Computed values

When the [1-10] symmetric tilt grain boundary Σ11(332) in fcc-Ag is calculated with DFT-PBEsol (remark: not checked against measurements), the W_sep is 1.67 J m-2.
We ran DFT-PBEsol on (11-23)[1-100] STGB in hcp Os (remark: not checked against measurements; the work of separation may be too high; may not be converged) and found that its W_sep is 6.40 J m-2.
When the (32-53) twin boundary in WC-type TaN is calculated with DFT-r2SCAN (remark: not checked against measurements; a lower structure may exist), the W_sep is 3.78 J m-2.
When the Σ9 (111)/(-1-15)[1-10] asymmetric tilt grain boundary in diamond-cubic C is calculated with DFT-HSE06 (remark: not checked against measurements; the boundary was relaxed in a higher electronic state), the W_sep is 7.91 J m-2.
When the D022 Al3Ti(112) / 7.3 Cl atoms per nm² / D022 Al3Ti(112) junction (bottom layer named first, in-plane close-packed rows parallel, upper lead aligned with lower lead) is calculated with DFT-PBEsol (remark: the same calculation in r2SCAN missed its lab check; an idealized interface), the minimum work of separation is 0.25 J m-2.
When the bcc W(110) / 12.3 Cl atoms per nm² / bcc W(110) junction (listed from the bottom up, close-packed rows parallel) is calculated with DFT-PBEsol (remark: the same calculation in r2SCAN missed its lab check; an idealized interface; a small or negative work is unsure; a lower structure may exist), the minimum work of separation is 0.03 J m-2.
We ran DFT-r2SCAN on the Σ83 (992)[1-10] symmetric tilt grain boundary in bcc Mo (remark: not checked against measurements) and found that its W_sep is 4.53 J m-2.
We ran DFT-PBEsol on the CsCl-type NiAl(110) / H (6.9 atoms/nm²) / CsCl-type NiAl(110) stack (written bottom/top, parallel close-packed rows) (remark: the same calculation in r2SCAN missed its lab check; an idealized interface; a lower structure may exist) and found that its minimum work of separation is 3.00 J m-2.